crystal; symmetry; theory; calculated band gap [eV]
ZrNiSi2; Pmn21; PBEsol; 0.00